transition-state theory on optB88-vdW//r2SCAN+rVV10 run on bare TiN(100) slab, reaction Mo(cht)(CO)3 → C10H7MoO3* + H* (by C-H scission, on the surface's metal atoms; Mo(cht)(CO)3 = tricarbonyl(cycloheptatriene)molybdenum) at a full inhibitor layer of pyridine (bound by pyridine → C5H4N* + ½ H2; 4.5 per nm²), supercell area 1.78 nm², p_gas = 10 Pa (remark: not checked against measurements; a higher saddle may lie on the way; its electronic state is in doubt; other bonds change too; with estimated vibrations) finished: lg(r_net / s⁻¹) per site, competing pathways excluded, T = 150 °C = -32.8, lg(r_net / s⁻¹) per site, competing pathways excluded, T = 250 °C = -27.1, lg(r_net / s⁻¹) per site, competing pathways excluded, T = 350 °C = -23.3
transition-state theory on rev-vdW-DF2//r2SCAN+rVV10 run on pristine Mo(110), reaction [C12H28NSi]* + Mo(CO)6 → [C12H28NSi]Mo(CO)5* + CO at a full inhibitor layer of (dimethylamino)dimethyl(octyl)silane (bound by SiMe2(nOct)(NMe2) → SiC12H28N* + ½ H2; 2.6 per nm²), supercell area 1.54 nm², p_gas = 10 Pa (remark: not checked against measurements; from a constrained structure, not a true saddle; its electronic state is in doubt; with estimated vibrations) finished: Arrhenius activation energy at 250 °C, relative to the adsorbed state = 1.56 eV, log10(k/s⁻¹) from the adsorbed state at 250 °C = -6.0, log10 of the back-reaction rate constant in s⁻¹ at 250 °C = 4.3, log10 of the fraction of impinging molecules that react at 250 °C = -18.9
transition-state theory on rev-vdW-DF2//r2SCAN+rVV10 run on bare NiAl(110) slab, MoO2Cl2 adsorbed on a full inhibitor layer of butanethiol (bound by BuSH → C4H9S* + ½ H2; 6.5 per nm²), supercell area of 0.92 nm² (remark: not checked against measurements; with estimated vibrations) finished: base-10 logarithm of the rate constant for desorption of the intact molecule in s⁻¹ at 250 °C = 12.5
r2SCAN+rVV10 run on bare Rh(111), reaction Hf(NMe2)4 → Hf(NMe2)3* + NMe2* (Hf(NMe2)4 = tetrakis(dimethylamido)hafnium), 0.99 nm² cell (remark: this method missed its lab check on barriers; crowded by its periodic images; r2SCAN+rVV10's magnetism here may be an artefact) finished: transition-state energy relative to the adsorbed state = 0.83 eV, TS energy relative to separated reactants = -3.24 eV